Calculated properties

| compound | symmetry | system | method | remark | result |
|---|---|---|---|---|---|
| monoclinic ZrO2(-111) hydroxylated to 4.5 bridged OH groups/nm² | - | Br atom (in Br3Zr; bonded to Zr, and to Zr of the surface) of the adsorbed product of the step O-H* + ZrBr4 → O-ZrBr3* + HBr, at a coverage of 0.75/nm² | r2SCAN+rVV10 | the product may have lower forms | bond length Br-Zr 2.86 Å; bond length Br-Zr (to the surface) 2.89 Å; height above the adsorbate-free surface's top heavy atom 1.3 Å |
| monoclinic hafnia | - | nearest-neighbor Nb_Hf–S_O pair, charge -1, spin 1, on the O site with 3 Hf at a mean 2.08 Å, about C1 symmetry, nucleus: O with 2 Hf at 2.02 to 2.05 Å and 1 Nb at 2.16 Å, 2.16 Å from the atom with the most spin | r2SCAN on HSE06 geometries | the sign means little, as η is near 1 | quadrupole coupling eQVzz/h of ¹⁷O -1.78 MHz |
| the reaction HCHO* → HCO* + H* on Ru(0001) precovered with 2.0 CH2CHCHCH2 per nm² | - | 1.02 nm² cell | rev-vdW-DF2 | this method missed its lab check on clean surfaces' barriers | activation barrier from the adsorbed reactant 0.22 eV; energy of the transition state less that on the clean surface, both relative to the gas -0.01 eV |
| β-gallium(III) oxide | - | nearest-neighbor Ca_Ga–Ga_i pair, charge +1, spin 1/2, on the Ga site with 6 O at a mean 2.00 Å, about C1 symmetry, nucleus: Ca with 6 O at 2.16 to 2.30 Å, part of the defect, 5.9 Å from the atom with the most spin | r2SCAN on HSE06 geometries | this charge is never the stable one; the isotropic part lacks core polarization | isotropic ⁴³Ca hyperfine coupling a -0.09 MHz; axial ⁴³Ca hyperfine coupling b (A∥ = a + 2b) -0.04 MHz |
| a-InGaZnO4 (6.9 OH/nm²) | - | band of the rock of CH3 bonded to Si (the lower in wavenumber of 2 such; one mode per cell) at the reacting site after the step O-H* + O-SiMe2(NMe2)* → (O)2SiMe2* + HNMe2 (earlier: SiMe2(NMe2)2 binds at O-H and loses NMe2 as HNMe2), cell area 1.2 nm² | r2SCAN+rVV10 | such values missed their lab check in r2SCAN+rVV10; one small patch, and a learned potential made the glass; the product may have lower forms | harmonic wavenumber 752 cm-1 |
| extra C atom at an interstitial site near the amorphous Al2O3/amorphous InGa3Zn2O8 interface | - | 0.8 Å into the amorphous InGa3Zn2O8 from interface 2, bonded to 1 Ga + 2 O at charge +2, bonded to 1 Ga + 1 In + 1 O at charge 0, Fermi level at the VBM of amorphous InGa3Zn2O8, against graphite | DFT (r2SCAN) | one site in one model; includes a wider rearrangement of the stack; not checked against measurements | formation energy (charge +2) -1.86 eV |
| 4H-silicon carbide | - | nearest-neighbor Mg_Si–P_C pair, 4H polytype, charge 0, Cs but nearly C3v symmetry, local vibrational mode: the 3rd highest of 4, mostly of atoms other than the defect's Mg, in a phonon gap | PBEsol at r2SCAN's lattice | its lab check passed, but had no case like this | harmonic wavenumber 701 cm-1 |
| cubic Mo3Si (trimolybdenum silicide) | Pm-3n, cubic | V in solid solution, chemical-potential range limited by precipitation of the pure elements or by vacancies forming spontaneously, without other compounds as competing phases | PBEsol on r2SCAN geometries | the same calculation in r2SCAN missed its lab check | equilibrium activation energy of diffusion by Mo vacancies, from its most stable site (Mo-rich) 5.34 eV; equilibrium activation energy of diffusion by Mo vacancies, from its most stable site (Si-rich) 4.84 eV |
| the aqueous cleavage of the Si-H bond of SiH2(GeH3)-H (a cluster model of SiGe) by water (helped by NH3) | - | 3 further explicit waters, etchant at 1 mol/L, associative path | ωB97M-V/SMD//B3LYP-D4 | this method missed its lab check | electronic energy of the reactant complex relative to the separated reactants -21.7 kJ/mol; electronic energy of the first transition state relative to the separated reactants (Si-O forms and H transfer) 22.5 kJ/mol; electronic energy of the intermediate relative to the separated reactants (adduct) 4.0 kJ/mol; electronic energy of the second transition state relative to the separated reactants (Si-H breaks and H transfer) 48.9 kJ/mol; electronic energy of the product complex relative to the separated reactants -59.3 kJ/mol |
| Si dangling bond backed by Si_2O, with added SH, in the interface region of HfO2 on a Si(001) substrate | - | 0.6 Å deep in Si, interface 2, bottom Si(001)/HfO2 interface | hybrid DFT (HSE06) | one site in one model; shallow levels aren't counted; a lower structure may be missing; the passivant also bonds to other atoms | stable charge across the gap of Si 0.00 e |
| InAlP2 (space group P-4m2) in which C replaces 6.25% of the Al atoms (6.8×10²⁰ cm⁻³) | - | ordered alloy, periodic neutral dopants, undoped r2SCAN lattice, site symmetry m, no SOC | TASK on r2SCAN geometries | not checked against measurements; another form is close in energy, and other methods may prefer it | magnetic moment per dopant 1 μB; magnetic moment on C 0.38 μB; magnetic moment on C's neighbors 0.01 μB |
| TiAl | P4/mmm | L10 structure, in compression along [110], other stresses relaxed | DFT (r2SCAN) | - | strain energy (at 12% compressive strain) 168.4 meV/atom |
| wurtzite GaN | P63mc | Al on Ga's site next to Zn on Ga's site, net spin 1 μB at charge 0 and 0 μB at charge -1 | DD-r2SCAN | - | transition level above valence band (0/-1) 0.59 eV; transition level below conduction band (0/-1) 3.10 eV |
| otherwise clean GaSb(110) surface | - | reaction AsHC(CH3)3* → AsH* + H* + CH2C(CH3)2(g) (β-hydride elimination; the group's β H atom goes to a surface Sb atom that is three or more bonds from its site) at two bonded surface atoms (Ga-AsHC(CH3)3 and Sb-H), 1.58 nm² surface cell | r2SCAN+rVV10 | - | length of the new H-Sb bond in the product 1.70 Å |
| zinc-blende SiGe | - | point defect Fe_Si, an ordered alloy, charge 0, spin 2, about C3v symmetry, nucleus: Ge with 3 Si at 2.38 to 2.41 Å and 1 Fe at 2.43 Å, 2.43 Å from the atom with the most spin, mean of 3 alike | PBEsol on HSE06 geometries | not a gapped ground state in this method | net spin on the atom (in its Voronoi cell) 0.093 electrons |
| BaZrO3 (perovskite, 8 f.u. cell, 1 La in place of Ba, 1 N in place of O) | - | most favorable arrangement found, cell and ions relaxed, space group C2, referred to pseudo-cubic axes a ≤ b ≤ c | PBEsol on r2SCAN+rVV10 geometries | not checked against measurements | mean Born effective charge of Zr along a 5.99 e; mean Born effective charge of Zr along b 5.99 e; mean Born effective charge of Zr along c 6.18 e; mean Born effective charge of O along a -2.97 e; mean Born effective charge of O along b -2.97 e; mean Born effective charge of O along c -2.92 e |